{"compound": "AlN", "system": "Ti-for-Al substitution (Ti_Al), charge 0, spin 1/2, about Cs symmetry, nucleus: Al with 4 N at 1.86 to 1.90 Å, 3.17 Å from the atom with the most spin, mean of 2 alike", "method": "PBEsol on HSE06 geometries", "remark": "the isotropic part lacks core polarization", "²⁷Al Fermi contact coupling A_iso [MHz]": 17.1, "²⁷Al anisotropic hyperfine constant b (A∥ = a + 2b) [MHz]": 1.14}